[r2SCAN+rVV10] bare cubic TaN(100), distorted, surface Ta atom (bonded to 5 N, and to N of the adsorbate; 0.6 Å below the adsorbate-free surface's top heavy atom; one of 2 alike) beside intact adsorbed SiMe2(NMe2)2, coverage 0.65 per nm² (remark: the thin slab distorts; the surface is metastable, as it has a lower form; partly dissociated, with a bond stretched by over 18%): shortest Ta–N bond = 2.20 Å, longest Ta–N bond = 2.32 Å, tantalum–nitrogen bond distance to the adsorbate = 2.29 Å